According to optB86b-vdW, the ZrSe2/Al2Se3 heterobilayer with polar α-In2Se3-type Al2Se3 (1×1 ZrSe2 on the tetrahedral side of a 1×1 polar layer strained to match, P toward ZrSe2) (remark: not checked against measurements; rough, as the gap is nearly or fully closed) has an electrostatic potential step (vacuum above minus below) of 1.273 V.

At the r2SCAN+rVV10 level, the reaction GaCl2* → GaCl* + Cl* (decomposition of an adsorbed fragment; the group's Cl moves to a surface N atom that is two bonds from its site, and its Ga atom bonds to a surface Ga atom that is three or more bonds from its site) at two bonded surface atoms (Ga-H and N-GaCl2) on otherwise clean GaN(10-10) surface (1.32 nm² surface cell) (remark: this method missed its lab check on barriers; a higher saddle may lie on the way; a spin crossing wasn't calculated; the surface rearranged as it relaxed) shows an activation barrier of 2.81 eV and a reverse barrier of 0.37 eV.

At the r2SCAN+rVV10 level, the etch step (*Si)3SiF + NF3(g) → (*Si)2SiF2 + *Si(NF2) (NF3 breaking the Si-Si back bond) on Si(111) covered by 1 ML F (one per top Si atom) (1.15 nm² surface cell) (remark: a structure isn't fully relaxed; the saddle covers only part of the step) shows a zero-point correction to the transition-state energy (relative to the separated reactants) of -0.02 eV.

According to HSE06-D3(BJ)//r2SCAN+rVV10, the reaction P2(g) → P2* (adsorption of a growth species) on clean AlAs(001)-c(4×4)β (1.28 nm² supercell) (remark: a bond of the slab itself opens; its k-points omit Γ, so the gap may be too wide) has a calculated gap of the thin slab with its surface states (before adsorption) of 1.64 eV, a highest occupied level of the slab (before adsorption, relative to vacuum) of -5.55 eV, a lowest unoccupied level of the slab (before adsorption, relative to vacuum) of -3.92 eV, a calculated gap of the thin slab with its surface states (with the molecule adsorbed) of 1.58 eV, a highest occupied level of the slab (with the molecule adsorbed, relative to vacuum) of -5.58 eV and a lowest unoccupied level of the slab (with the molecule adsorbed, relative to vacuum) of -4.00 eV.

According to one-shot HSE06 on r2SCAN+rVV10 orbitals and geometries, a free-standing (111) slab of polar orthorhombic (Pca21) Hf0.5Zr0.5O2 with 10 cation layers (c-axis polarization, plane-by-plane Hf/Zr alternation, 1 extra F⁻ on the + surface and as many F in place of O on the − surface per 45 Å² cell) (remark: this method missed its lab check; the k-mesh can miss a band edge) has an ionisation energy (from the bulk band edge, polarization's positive face) of 8.56 eV and an ionisation energy (from the bulk band edge, polarization's negative face) of 7.73 eV.

According to LAK on r2SCAN geometries, Hf-doped anatase TiO2 (I41/amd) with 3.12% of the Ti sites substituted (9.1×10²⁰ cm⁻³) (neutral dopants in a periodic supercell, undoped r2SCAN lattice parameters, without SOC) (remark: not checked against measurements) has a shift of the valence band edge on doping (aligned at the host's cores) of -0.010 eV, a spectral weight kept by the valence band edge of 99 %, a share of the valence band edge on Hf of 0.2 %, a shift of the conduction band edge on doping (aligned at the host's cores) of 0.022 eV, a spectral weight kept by the conduction band edge of 97 % and a share of the conduction band edge on Hf of 0.4 %.

According to r2SCAN meta-GGA, a V(Y) center in cubic yttrium(III) oxide (Y site with 6 O ligands, mean bond length 2.28 Å, net spin moment 0 μB when the charge is -1 and 1 μB when it is -2, metastable geometry at charge -1) (remark: one charge is never the lowest (negative U); a lower electronic state was found; the host also self-traps holes; such energies were too low in their lab check) has a vertical photoionization energy (hole release from charge -1) of 0.67 eV.

According to HISS, the S(O)-Zr(Si) complex in α-quartz silicon dioxide in P3221, trigonal (overall spin moment 0 μB when the defect charge is +2, 1 μB when it is +1, metastable arrangement when it is +2) (remark: it has rearranged away from the named sites; this method missed its lab check) has a transition level above valence band (+2/+1) of 1.45 eV and a transition level below conduction band (+2/+1) of 7.53 eV.

According to LAK on r2SCAN geometries, amorphous indium gallium zinc oxide with an atomic ratio of In:Ga:Zn = 5:1:6 (defects: none) (remark: such values missed their lab check; a learned potential made the glass) has a mean size of the quadrupole coupling C_Q of ¹⁷O (mean over 7 quenched samples) of 2.76 MHz, a mean size of the quadrupole coupling C_Q of ¹⁷O (lowest of 7 quenched samples) of 2.49 MHz, a mean size of the quadrupole coupling C_Q of ¹⁷O (highest of 7 quenched samples) of 2.86 MHz, a scatter (1σ) of the mean size of the quadrupole coupling C_Q of ¹⁷O (over 7 quenched samples) of 0.13 MHz, a mean size of the quadrupole coupling C_Q of ⁶⁷Zn (mean over 7 quenched samples) of 21.1 MHz and a mean size of the quadrupole coupling C_Q of ⁶⁷Zn (lowest of 7 quenched samples) of 20.4 MHz.

At the r2SCAN+rVV10 with PBEsol's Born charges and ε∞ level, CaTiO3 in the perovskite structure with 4 Na and 4 Ta substituting for Ca and Ti, respectively, per 8 f.u. (single stress-free SQS, space group P1, pseudocubic axes a ≤ b ≤ c, single-domain response at 0 K and constant strain) (remark: this method missed its lab check; the perovskite cell's tilts and polarity may come from its cation order; the cell is polar, so this may be a frozen ferroelectric's response; its force constants are noisier than usual; r2SCAN+rVV10 overestimates undoped CaTiO3's permittivity) shows a polarization induced by 1 MV/cm (along a, in the softer sense) of 9.54 μC/cm² and an energy density stored at 1 MV/cm (along a, in the softer sense) of 4.31 J/cm³.

According to r2SCAN+rVV10, the reaction SiH2Cl* → SiH2* + Cl* (decomposition of an adsorbed fragment; the group's Cl moves to a surface Ge atom that is three or more bonds from its site, and its Si atom bonds to a surface Ge atom that is two bonds from its site) at the two atoms of one dimer (Ge-SiH2Cl and Ge-Cl) on otherwise clean Ge(001)-2×1, strained by −1.5% in its plane (2.48 nm² cell) (remark: not checked against measurements; a state with two lone dangling bonds may have a lower, spin-polarized form; the reference surface relaxed to a lower form) has a reaction energy of 0.36 eV.

According to DD-r2SCAN, the Si(Al)-V(N) complex in 2H-aluminium nitride (spin-polarized, total moment 0 μB at charge state +2 and 1 μB at charge state +1) (remark: the pair isn't bound at some charges; such barriers missed their lab check, and real ones can be far lower) has a Marcus capture barrier (electron capture at charge +2) of 1.11 eV and a Marcus capture barrier (hole capture at charge +1) of 1.87 eV.

At the HSE06 ΔSCF on r2SCAN+rVV10 geometries level, a Cl atom (bonded to Hf, and to Si of the surface; one of 2 alike) of intact adsorbed HfCl4 on bare β-Si3N4(10-10) (coverage 0.76 per nm²) (remark: not checked against measurements; partly dissociated, with a bond stretched by over 18%; at best metastable, as a reacted form is lower) shows a core-level Cl 2p3/2 binding-energy shift (relative to Cl bonded to Hf in gaseous HfCl4) of 0.09 eV.

According to r2SCAN meta-GGA, an O atom (bonded to 1 Ga and 2 Zn; 2.97 Å from the defect) at an O vacancy holding two H (charge +2; as one H on metal and a hydroxyl; the missing O was bonded to 4 Zn; nearest metals Zn at 1.8 Å, Zn at 2.1 Å, Zn at 2.7 Å, Zn at 2.9 Å and Ga at 3.5 Å) in amorphous indium gallium zinc oxide with an atomic ratio of In:Ga:Zn = 1:3:6 (remark: such values missed their lab check; a learned potential made the glass) has a quadrupole coupling C_Q of ¹⁷O of 4.04 MHz and a field-gradient asymmetry η of 0.13.

At the RPBE//r2SCAN+rVV10 level, a neutral P atom on Si's site in clean Si(001)-2×1, strained by +1.5% in its plane (2.44 nm² cell) (remark: r2SCAN+rVV10 missed its lab check; the reference's carrier lies at the surface, so it depends on that one's depth) shows a segregation energy from the ninth atomic layer to the sixth atomic layer (negative if favourable) of -0.11 eV.

At the HSE06 on r2SCAN geometries level, a Ga atom (bonded to 4 O at 1.84 to 1.87 Å) in amorphous indium gallium oxide with an atomic In:Ga ratio of 1:1 (defect-free, melt-quenched sample 5) (remark: such values missed their lab check; a learned potential made the glass) shows a quadrupole coupling C_Q of ⁷¹Ga of -19.8 MHz.

At the r2SCAN meta-GGA level, the N(As)-S(As) complex in zinc-blende gallium(III) arsenide (charge +1, atom: S with 4 Ga at 2.46 to 2.62 Å, part of the defect) shows a Bader charge of S (ground state) of -0.88 e.

According to DD-RSH-CAM + a hydrogenic model with r2SCAN's band mass, Si on Ga's site in GaAl3P4 in P-43m (an ordered alloy) (remark: this method missed its lab check) has a transition level above valence band (+1/0) of 2.31 eV and a transition level below conduction band (+1/0) of 0.15 eV.

At the CCSD(T)//ωB97X-D3(BJ) level, the gas-phase formation of Zr(PH2)Cl3 and HCl from ZrCl4 and PH3 by protonolysis (remark: the same calculation in ωB97M-V missed its lab check on transition metals' reaction enthalpies) shows a reaction enthalpy at 298 K of 141.4 kJ/mol.

According to r2SCAN meta-GGA, W on Ga's site with added H near the interface of amorphous Al2O3 on amorphous InGaZnO4 (2.6 Å into the amorphous InGaZnO4 from interface 2) (remark: one site in one model; shallow levels aren't counted; includes a wider rearrangement of the stack; its depth differs with its charge) has a stable charge across the gap of amorphous InGaZnO4 of 4 e.

According to RPBE//rev-vdW-DF2, the reaction Ni(CH2CHCH2)* + H* → Ni* + CH3CHCH2* on Ni(111) (remark: this method puts whole depositions too far uphill) has a reaction energy (each species adsorbed separately) of 0.65 eV.

At the HSE06 on r2SCAN geometries level, bulk InSb (F-43m) in which 6.25% of the antimony sites are occupied by carbon (impurity density 9.0×10²⁰ cm⁻³) (non-SOC calculation, ordered array of charge-neutral dopants, undoped r2SCAN+rVV10 cell parameters) (remark: this method missed its lab check) shows an optical effective mass of the holes of 0.412 m_e and a unscreened plasma energy of 1.74 eV.

At the r2SCAN meta-GGA level, an isolated [2-1-10] wire in vacuum, 0.96 nm in diameter, of hexagonal dipalladium silicide in P-62m, hexagonal (Pd22Si11 per period, 33 atoms in total) (remark: not checked against measurements; partly reconstructed from the ideal cut) shows an excess energy over the bulk crystal (0 K) of 0.632 eV/atom and an excess energy per nominal surface area (0 K) of 1.71 J/m².

At the r2SCAN with half a core hole level, an O atom (neighbours Zn at 1.93 Å (which has 5 O), Zn at 1.97 Å (4 O), Zn at 1.98 Å (4 O), Zn at 1.98 Å (4 O)) in amorphous indium zinc oxide with an atomic In:Zn ratio of 1:2 (pristine, quenched model 3, 1 eV broadening, energies calibrated against the measured ZnO peak) (remark: not checked against measurements; a learned potential made the glass) shows a peak cross-section of the O K-edge absorption (1st of 4 peaks) of 1.13 Mb, a peak cross-section of the O K-edge absorption (2nd of 4 peaks) of 0.72 Mb, a peak cross-section of the O K-edge absorption (3rd of 4 peaks) of 0.76 Mb and a peak cross-section of the O K-edge absorption (4th of 4 peaks) of 0.61 Mb.